DFT results

Q: What does r2SCAN meta-GGA give for a free-standing 0.18 nm thick (111) film of Mo (Im-3m) (2 atomic layers, 300 K, current along [1-21]) (remark: not checked against measurements; magnetic here, unlike the bulk, perhaps spuriously)?
A: The Sharvin conductance per width G_Sh/W at a Fermi-level offset of -0.2 eV is 0.000 G₀/nm, the Sharvin conductance per width G_Sh/W at a Fermi-level offset of -0.1 eV is 0.000 G₀/nm, the Sharvin conductance per width G_Sh/W at a Fermi-level offset of +0.1 eV is 0.000 G₀/nm and the Sharvin conductance per width G_Sh/W at a Fermi-level offset of +0.2 eV is 0.000 G₀/nm.

Q: What does RPBE on rescaled r2SCAN geometries give for a freestanding 1.43-nm-thick (100)-oriented thin film of Cu (Fm-3m) ([001] transport, 8 ML slab, 300 K) (remark: not checked against measurements)?
A: The width-normalized ballistic conductance is 18.7 G₀/nm, the Sharvin conductance per unit cross section G_Sh/A is 0.985 ×10¹⁵ S/m², the ballistic conductance per unit area relative to bulk is 0.937 and the conductivity relative to bulk at the same constant relaxation time is 0.893.